1. Pt3Bi2S2 (#199): DFT-r2SCAN root-mean-square Fermi velocity 6.20 10⁵ m/s, plasma frequency along a 3.02 eV, plasma frequency along b 3.02 eV, plasma frequency along c 3.02 eV
2. LiGaTiO4 (#74): r2SCANh energy of formation -2.67 eV/atom
3. Ni2AlSi3 (#115): DFT-r2SCAN bulk modulus 166 GPa
4. Sr2Y3N3H4 (I4/mmm): G0W0@r2SCAN electrons' onset of fast impact ionisation by G0W0 6.8 eV, calculated band gap by G0W0, as the ionisation rates use it 1.53 eV, holes' onset of fast impact ionisation by G0W0 12.0 eV, lifetime of electrons 15 eV above the conduction bottom by G0W0 0.59 fs
5. Sc3GeTe2 (#71), spin-orbit: if heavy: the Boltzmann equation for a metal (r2SCAN, scaled by Ziman's formula, with PBEsol's spin-orbit correction) phonon-limited resistivity at 77 K by Ziman's formula in r2SCAN, with any correction for spin-orbit coupling 3.89 μΩ cm
6. Be2Si3O8 (C2), (20-1) surface: DFT-r2SCAN (remark: may be polar) surface energy 2.24 J/m2
7. Bi2SnS4 (#62): DFT-r2SCAN density 6.30 g/cm³, energy above competing phases 34 meV/atom, cohesive energy 3.19 eV/atom
8. IrP2 (#61): DFT-r2SCAN energy of formation -0.80 eV/atom
9. RbHf6(CN2)2F21 (#12): r2SCANh (remark: without LO-TO splitting) top optical phonon 2249 cm-1
10. Ca3Al2Ge3O12 (#142): DFT-r2SCAN volume 11.1 Å³/atom
11. NbGe2 (#139): DFT-r2SCAN volume 16.3 Å³/atom
12. Hg4Ni4OF13 (#216): DFT-r2SCAN density 7.58 g/cm³, energy above competing phases 38 meV/atom, cohesive energy 3.40 eV/atom, states at Fermi level 0.11 per eV per atom